We ran binary-encounter-Bethe (BEB) theory on Hartree-Fock orbitals with an ωB97M-V threshold on gaseous CBr (name: bromomethylidyne radical) (remark: not checked against measurements) and found that its electron-impact ionization rate coefficient (Maxwellian electrons, kT = 2 eV) is 1.9e-16 m³/s, its electron-impact ionization rate coefficient (Maxwellian electrons, kT = 3 eV) is 1.4e-15 m³/s, its electron-impact ionization rate coefficient (Maxwellian electrons, kT = 5 eV) is 8.8e-15 m³/s and its electron-impact ionization rate coefficient (Maxwellian electrons, kT = 10 eV) is 4.3e-14 m³/s.
When gaseous SiH3(SH) (name: (sulfanyl)silane) is calculated with binary-encounter-Bethe (BEB) theory on Hartree-Fock orbitals with an ωB97M-V threshold (remark: not checked against measurements), the electron-impact ionization rate coefficient (Maxwellian electrons, kT = 2 eV) is 2.3e-16 m³/s, the electron-impact ionization rate coefficient (Maxwellian electrons, kT = 3 eV) is 1.9e-15 m³/s, the electron-impact ionization rate coefficient (Maxwellian electrons, kT = 5 eV) is 1.3e-14 m³/s and the electron-impact ionization rate coefficient (Maxwellian electrons, kT = 10 eV) is 6.3e-14 m³/s.
When gaseous GaMe2(OCH2CF3) (name: dimethyl(2,2,2-trifluoroethoxo)gallium) is calculated with binary-encounter-Bethe (BEB) theory on Hartree-Fock orbitals with an ωB97M-V threshold (remark: not checked against measurements), the electron-impact ionization rate coefficient (Maxwellian electrons, kT = 2 eV) is 1.7e-16 m³/s, the electron-impact ionization rate coefficient (Maxwellian electrons, kT = 3 eV) is 1.7e-15 m³/s, the electron-impact ionization rate coefficient (Maxwellian electrons, kT = 5 eV) is 1.3e-14 m³/s and the electron-impact ionization rate coefficient (Maxwellian electrons, kT = 10 eV) is 8.4e-14 m³/s.
We ran binary-encounter-Bethe (BEB) theory on Hartree-Fock orbitals with an ωB97M-V threshold on gaseous InMe2(NC4H8) (name: dimethyl(pyrrolidino)indium) (remark: not checked against measurements) and found that its electron-impact ionization rate coefficient (Maxwellian electrons, kT = 2 eV) is 8.8e-16 m³/s, its electron-impact ionization rate coefficient (Maxwellian electrons, kT = 3 eV) is 5.6e-15 m³/s, its electron-impact ionization rate coefficient (Maxwellian electrons, kT = 5 eV) is 3.2e-14 m³/s and its electron-impact ionization rate coefficient (Maxwellian electrons, kT = 10 eV) is 1.6e-13 m³/s.